First-principles data

AlGaB2N4 (P3m1, no. 156), substitutional Si on the Ga site, 1 in 4 by PBEsol => lattice parameter a 2.842 Å, unit-cell parameter c 9.459 Å, average of the 4 shortest interatomic distances from the doping site 1.750 Å, relative change in mean atomic volume -1.330 %
Si6C5Ge (Cm), Sb substituting for Si (site 5 of 6), 16.7% Sb by PBEsol => lattice parameter a 17.72 Å, b-axis length 3.172 Å, unit-cell parameter c 5.458 Å, average of the 4 shortest interatomic distances from the doping site 2.305 Å, relative change in mean atomic volume 9.019 %
CsICl2 (R-3m), S substituting for I, 1 in 8 by PBEsol => lattice parameter a 6.192 Å, unit-cell parameter c 12.17 Å, average of the 2 shortest interatomic distances from the doping site 2.290 Å, relative change in mean atomic volume -1.440 %
BeCl2 (C2/c) by r²SCAN+D3(BJ) => lattice parameter a 7.325 Å